LC-ωPBE-D3(BJ)/SMD//B3LYP-D4 predicts that the aqueous cleavage of the Ti-N bond of TiF3-NH2 (a cluster model of the oxidised surface of a nitride of Ti) by HF2⁻ (3 further explicit waters, etchant at 1 mol/L, a path on which the metal first binds the new group) (remark: this method missed its lab check; another path, with a much lower barrier, may be taken instead; the metal has fewer neighbors than in many solids, so may react far more easily than its film; the metal may hold too few waters; ωB97M-V's barriers on metals are below measured ones) has a Gibbs free energy barrier at 25 °C (largest rise from the reactants or any preceding minimum) of 50.7 kJ mol⁻¹ and a log10(k_Eyring/s⁻¹) per bond at 25 °C with 1 mol/L etchant of 3.9.
ωB97M-V/C-PCM//B3LYP-D4 predicts that the reaction in which HF2⁻ cleaves the B–O bond of the borosilicate glass model fragment B(OH)2-OSi(OH)3 in an aqueous medium (1 M etchant, no further explicit water, associative path) (remark: this method missed its lab check; with so few waters the barrier may be far off) has a Gibbs free energy barrier at 25 °C (largest rise from the reactants or any preceding minimum) of 56.3 kJ mol⁻¹ and a log10(k_Eyring/s⁻¹) per bond at 25 °C with 1 mol/L etchant of 2.9.
ωB97M-V/SMD//B3LYP-D4 predicts that Si–Si bond cleavage in Si(SiH3)3-SiH3 (a cluster model of silicon) via acid hydrolysis with aqueous H3O⁺ (explicit solvation by 3 extra waters, 1 molar etchant, dissociative channel) (remark: this method missed its lab check; probably too high, as the hydronium must stay beside the bond) has a Gibbs free energy barrier at 25 °C (largest rise from the reactants or any preceding minimum) of 212.4 kJ mol⁻¹, a log10(k_Eyring/s⁻¹) per bond at 25 °C with 1 mol/L etchant of -24.4 and a log_10 of the second-order transition-state theory rate constant per bond in M⁻¹ s⁻¹ (25 °C, dilute limit) of -24.4.
LC-ωPBE-D3(BJ)/SMD//B3LYP-D4 predicts that the aqueous cleavage of the Ge-Si bond of GeH2F-SiH3 (a cluster model of SiGe) by HF2⁻ (3 further explicit waters, etchant at 1 mol/L, an alternative to the lowest path found, direct path with no adduct) (remark: this method missed its lab check; ωB97M-V's barriers for Ge and SiGe are far above those from measured etch rates) has a Gibbs free energy barrier at 25 °C (largest rise from the reactants or any preceding minimum) of 167.0 kJ mol⁻¹.